Computed values

At the DFT-r2SCAN level, Ba<sub>7</sub>Al<sub>4</sub>Ge<sub>9</sub> (barium aluminum germanide) in Fmm2 shows a B<sub>0</sub> of 41 GPa.
According to DFT-r2SCAN, intermetallic Ti<sub>3</sub>Ta<sub>2</sub>Co<sub>2</sub> in C2/m has a B<sub>0</sub> of 163 GPa.
At the DFT-r2SCAN level, Zr3SnO in Cmcm shows a B<sub>0</sub> of 145 GPa.
At the DFT-r2SCAN level, intermetallic LuTl<sub>3</sub> in Pm-3m shows a B<sub>0</sub> of 54 GPa.
At the DFT-r2SCAN level, Cr<sub>3</sub>CoN (chromium cobalt nitride) in Cmcm shows a B<sub>0</sub> of 122 GPa.
According to DFT-r2SCAN, intermetallic La<sub>2</sub>CoIr in Amm2 has a B<sub>0</sub> of 58 GPa.
According to DFT-r2SCAN, intermetallic CoIr<sub>8</sub> in I4/mmm has a B<sub>0</sub> of 350 GPa.
At the DFT-r2SCAN level, La<sub>4</sub>PtSi<sub>3</sub> (lanthanum platinum silicide) in Pmm2 shows a B<sub>0</sub> of 69 GPa.
According to DFT-r2SCAN, TiFe12 in I4/mmm has a B<sub>0</sub> of 155 GPa.
At the DFT-r2SCAN level, Nb13In2 in P-1 shows a B<sub>0</sub> of 161 GPa.
According to r2SCAN+rVV10, LaPdSb<sub>3</sub> (lanthanum palladium antimonide) in Pbcm has a B<sub>0</sub> of 75 GPa.
At the r2SCAN+rVV10 level, Ba2SrS3 in Immm shows a B<sub>0</sub> of 49 GPa.
At the r2SCAN+rVV10 level, C5H3CdN5O2 in P21/c shows a B<sub>0</sub> of 17 GPa.
At the DFT-r2SCAN level, Y<sub>2</sub>GaS (yttrium gallium sulfide) in Cmcm shows a B<sub>0</sub> of 84 GPa.
At the DFT-r2SCAN level, CaGa<sub>2</sub>SnO<sub>6</sub> (calcium gallium tin oxide) in R3 shows a B<sub>0</sub> of 165 GPa.
At the DFT-r2SCAN level, La4Mg3Rh2 in P2/m shows a B<sub>0</sub> of 41 GPa.
At the DFT-r2SCAN level, intermetallic TmMn<sub>6</sub>Ga<sub>2</sub>Sn<sub>4</sub> in P6/mmm shows a B<sub>0</sub> of 68 GPa.
At the DFT-r2SCAN level, Sr<sub>2</sub>LaTaN<sub>4</sub> (strontium lanthanum tantalum nitride) in Pmn2<sub>1</sub> shows a B<sub>0</sub> of 85 GPa.
At the DFT-r2SCAN level, Cu3Au-type Cu<sub>3</sub>Pt shows a B<sub>0</sub> of 190 GPa.
According to DFT-r2SCAN, intermetallic Y<sub>6</sub>Ir<sub>5</sub> in Immm has a B<sub>0</sub> of 117 GPa.
At the r2SCAN+U level, alpha-Cr<sub>2</sub>O<sub>4</sub>Sr shows a B<sub>0</sub> of 135 GPa.
According to r2SCAN+rVV10, GeLa<sub>6</sub>S<sub>5</sub> in C2/m has a B<sub>0</sub> of 81 GPa.
According to DFT-r2SCAN, Lu<sub>4</sub>Hf<sub>3</sub>O<sub>12</sub> (lutetium hafnium oxide) in P-1 has a B<sub>0</sub> of 185 GPa.
According to DFT-r2SCAN, Ba<sub>2</sub>Ge<sub>4</sub>La<sub>2</sub>O<sub>13</sub> in C2/c has a B<sub>0</sub> of 72 GPa.
At the DFT-r2SCAN level, intermetallic AuSn<sub>2</sub> in R-3m shows a B<sub>0</sub> of 72 GPa.
According to DFT-r2SCAN, intermetallic Zr<sub>2</sub>CoRhBi<sub>2</sub> in Pm has a B<sub>0</sub> of 132 GPa.
At the r2SCAN+rVV10 level, tetradymite (Bi2Te2S) in R-3m shows a B<sub>0</sub> of 30 GPa.
At the r2SCAN+rVV10 level, BaZrTe3 in Pnma shows a B<sub>0</sub> of 38 GPa.
According to DFT-r2SCAN, intermetallic La<sub>2</sub>ZnGa in P4/mmm has a B<sub>0</sub> of 51 GPa.
At the r2SCAN+rVV10 level, C<sub>9</sub>H<sub>24</sub>Cl<sub>2</sub>N<sub>2</sub>O in P-1 shows a B<sub>0</sub> of 13 GPa.
According to r2SCAN+rVV10, ordered SnSe<sub>0.5</sub>S<sub>1.5</sub> in R-3m has a B<sub>0</sub> of 34 GPa.
At the r2SCAN+U level, LiMnO(PO4) in P-1 shows a B<sub>0</sub> of 119 GPa.